Calculated properties

V₂CrTi in P4/mmm by GGA-PBEsol => volume 13 Å³ per atom
Sr₅PbS₆ in P-31m by GGA-PBEsol => elastic constant C13 28.73 GPa, elastic constant C33 114.1 GPa, elastic constant C44 32.98 GPa, isotropic Poisson ratio (VRH) 0.262, longitudinal acoustic velocity (polycrystalline average) 4.629 km s⁻¹, aggregate shear-wave velocity VS 2.630 km s⁻¹